Computed values

Sr4BiO7 (P21, no. 4) was studied in r2SCAN meta-GGA, where its elastic constant (C46) equals 8.6 GPa. Mg30CoTiO32 (P4/mmm, no. 123) was studied in r²SCAN+U, where its formation energy equals -2.98 eV/atom.